Computed values

P_Si in the film at the a-Ti0.50Si0.50/Si interface (wide sample 5, site 19, coordination: 7 Ti, 2 Si) | r²SCAN | dopant-induced volume change -1.28 Å^3 | post-dopant-removal residual energy 0.00020 eV | size of the volume change retained after the dopant is taken out 0.048 Å^3
As dopant occupying void site 3, surrounded by 3 Ti, 2 Ge and 2 Si atoms, in the film of amorphous-Ti0.50(Si,Ge)0.50-on-Si0.5Ge0.5 contact sample 17 | HSE06+SOC | energy of segregation from the bulk -0.84 eV | shift in the Schottky barrier for electrons 0.153 eV
O_ads on Ir/Mo(110) capped with one monolayer of Tc (strain = -3%) | r2SCAN (our DFT code) | adsorption energy of atomic oxygen at 1/4 monolayer coverage -5.36 eV
O adsorbed on monolayer Co on Ni(111) | r2SCAN (our DFT code, free layers: 2, k points: 12, layers: 4) | adsorption energy of atomic oxygen at 1/4 monolayer coverage -2.83 eV | adsorption-induced work-function shift ΔΦ at θ = 1/4 ML 0.41 eV
P-doped a-Ti0.62(Si,Ge)0.38/Si0.5Ge0.5 contact sample 2 (dopant on Si site 1, plane 3, coordination: 1 Ge + 3 Si) | r2SCAN (VASP, unrelaxed, cells: 2) | energy of segregation from the bulk -0.71 eV | shift in the Schottky barrier for electrons -0.502 eV
the insertion of GeHF into FH2Si-NH2 | CCSD(T) at the basis limit | energy barrier of the insertion reaction 42.58 kJ/mol | E(products) − E(reactants) -43.90 kJ/mol
chemisorbed O on 1 ML of Rh on Os-covered Pt(111) | the mean of r2SCAN and BEEF-vdW | adsorption energy of atomic oxygen at 1/4 monolayer coverage -1.89 eV | differential O adsorption energy from 1/4 to 1/2 ML -1.40 eV | adsorption energy of oxygen on increasing the coverage from 1/2 to 1 ML -0.68 eV | adsorption-induced work-function shift ΔΦ at θ = 1/4 ML 0.81 eV | O–surface stretching frequency at 1/4 ML 443 cm-1 | energy of interchanging the first and second layers of the O-covered surface -0.10 eV atom⁻¹
As-for-Si substitution at plane 3, site 1 (4-fold coordinated by Si) in a-Pt0.50Si0.50-on-Si contact sample 3 | r²SCAN | dopant-induced volume change 1.89 Å^3 | post-dopant-removal residual energy 0.0011 eV | size of the volume change retained after the dopant is taken out 0.10 Å^3
Ga substituting for Ge in the amorphous Ti0.50(Si,Ge)0.50 contact film on Si0.5Ge0.5 (site 15 with 6 Ti, 1 Ge and 1 Si neighbors, wide sample 3) | HSE06+SOC | energy of segregation from the bulk -0.42 eV | shift in the Schottky barrier for electrons 0.018 eV
formation of H3C–CF(OH)–SiH3 from CF(OH) and H3C–SiH3 by insertion | MP2 (PySCF, basis: jun-cc-pV(Q+d)Z) | singlet-to-triplet excitation energy of the inserting species 234.45 kJ/mol
O adsorbed on monolayer Pt on Pd(111) | BEEF-vdW (VASP, free layers: 2, k points: 12, layers: 4) | adsorption energy of atomic oxygen at 1/4 monolayer coverage -1.03 eV
Se_i in the a-Hf0.50Si0.50 layer of a contact to Si (site 3, coordination 2 Hf + 5 Si, sample 4) | r²SCAN | dopant-induced volume change 13.5 Å^3 | post-dopant-removal residual energy 0.00051 eV | size of the volume change retained after the dopant is taken out 0.33 Å^3
second configuration of the Mo Σ19(116) GB with interstitial S at site 2 | r²SCAN | segregation energy per point defect -2.69 eV | grain boundary energy 0.81 J/m^2 | volume expansion per unit boundary area 0.564 Å | specific GB resistivity γ 1.112 fΩ m²
Σ13(510) grain boundary in Cu with substitutional S at the loose site | r²SCAN | volume expansion per unit boundary area 0.814 Å | specific GB resistivity γ 0.556 fΩ m²
Ga for Si in plane 3 (site 3, with 4 Si as neighbours) at a contact of amorphous Ni0.50Si0.50 on Si, sample 4 | r2SCAN (VASP, unrelaxed) | energy of segregation from the bulk -0.16 eV | shift in the Schottky barrier for electrons 0.380 eV
O-covered Cu(111) under a strain of +5% | RPA (VASP, free layers: 2, k points: 12, layers: 6) | adsorption energy of atomic oxygen at 1/4 monolayer coverage -1.90 eV
Sn for Si in plane 4 (site 1, with 4 Si as neighbours) at a contact of amorphous Mo0.33Si0.67 on Si, sample 3 | a tunnelling model on HSE06+SOC | log10 of the specific contact resistivity in Ω·cm² -8.62
oxygen on Ag(111) at -2% strain | the mean of r2SCAN and BEEF-vdW | adsorption energy of atomic oxygen at 1/4 monolayer coverage -0.24 eV | differential O adsorption energy from 1/4 to 1/2 ML 0.71 eV | adsorption energy of oxygen on increasing the coverage from 1/2 to 1 ML 1.69 eV | adsorption-induced work-function shift ΔΦ at θ = 1/4 ML 1.36 eV | O–surface stretching frequency at 1/4 ML 386 cm-1 | energy of interchanging the first and second layers of the O-covered surface 0.00 eV atom⁻¹
B substituting for Ge in the amorphous Ti0.50(Si,Ge)0.50 contact film on Si0.5Ge0.5 (site 5 with 2 Ti, 2 Ge and 2 Si neighbors, wide sample 9) | r2SCAN (VASP, relaxed, cutoff ev: 450, datasets: semicore) | energy of segregation from the bulk 0.06 eV | shift in the Schottky barrier for electrons 0.014 eV | dopant-induced volume change -12.1 Å^3
Sb_i in the a-Ti0.50Si0.50 layer of a contact to Si (site 3, coordination 2 Ti + 8 Si, sample 6) | HSE06+SOC | energy of segregation from the bulk 1.04 eV | shift in the Schottky barrier for electrons 0.130 eV
atom of boron jumping across site 5 along the 137° Si(III)–O–Si(IV) linkage at the interface of silicon (001) with SiO2 (model B) | HSE06 (CP2K, on relaxed structures, arrangements: 3) | defect formation energy relative to the atom in c-Si 1.97 eV
a Σ5(310) grain boundary in Rh with B in hole 2 | PET-MAD (a learned potential) | segregation energy per point defect -1.06 eV | volume expansion per unit boundary area 0.502 Å
Σ11(332) grain boundary in iridium with chlorine replacing the host atoms at the most spacious and most crowded sites | r2SCAN (VASP, on a learned potential's structure, coarse mesh) | segregation energy per point defect -2.72 eV
O_ads on Cu/Pd(111) capped with one monolayer of Pt (strain = +0.8%) | the mean of r2SCAN and BEEF-vdW | adsorption energy of atomic oxygen at 1/4 monolayer coverage -0.95 eV | differential O adsorption energy from 1/4 to 1/2 ML -0.29 eV | energy of interchanging the first and second layers of the O-covered surface -0.16 eV atom⁻¹
oxygen adsorbed on a single atomic layer of rhenium on tungsten (110) subjected to -3% strain | BEEF-vdW (VASP, free layers: 2, k points: 12, layers: 4) | adsorption energy of atomic oxygen at 1/4 monolayer coverage -3.13 eV | differential O adsorption energy from 1/4 to 1/2 ML -2.94 eV
O migration along the Si⁰–Si²⁺–O path at the Si(001)/SiO2 interface (model B, entry 12, Si–Si distance 2.34 Å, Si–O–Si angle 138°) | r2SCAN (VASP, on a learned potential's structure, mesh: 4) | defect formation energy relative to the atom in c-Si -0.85 eV
O_ads on Pd/Pt(111) capped with one monolayer of Ru (strain = -0.7%) | the mean of r2SCAN and BEEF-vdW | adsorption energy of atomic oxygen at 1/4 monolayer coverage -3.22 eV | energy of interchanging the first and second layers of the O-covered surface 0.36 eV atom⁻¹
grain boundary on the (10-14) plane in Ru | LDA (CP2K, on a learned potential's structure, mesh ang: 28, transmission mesh ang: 130) | specific GB resistivity γ 0.606 fΩ m²
O–Si(IV)–O hop of copper in the +1 charge state around site 70 in model B of amorphous SiO2 (∠Si–O–Si = 132° and 141°) | HSE06 (VASP, on relaxed structures, arrangements: 3, test path: True) | migration barrier E_m 0 eV
second configuration of the Σ9(114) grain boundary in molybdenum | LDA (CP2K, unrelaxed, basis: double-ζ polarised, mesh ang: 24, reach ang: 12, transmission mesh ang: 130) | specific GB resistivity γ 1.006 fΩ m²
Li migration along the Si⁰–Si²⁺–O path at the Si(001)/SiO2 interface under +6.0% strain (model A, entry 10, Si–Si distance 2.37 Å, Si–O–Si angle 138°) | HSE06 (CP2K, on relaxed structures, mesh: 1) | hop reaction energy (E_FS − E_IS) -0.600 eV
Σ11(113) grain boundary in Cu with substitutional O at the loose site in a 4-fold supercell | r2SCAN (our DFT code, on a learned potential's structure, mesh ang: 32) | segregation energy per point defect -0.0600 eV